Calculated properties

* La4BiAs2Te (Cmmm): PET-OMat-S (machine-learned potential) average volume per atom 33 Å³ per atom
* Mn5Ru (Amm2): DFT (PBEsol) average volume per atom 11 Å³ per atom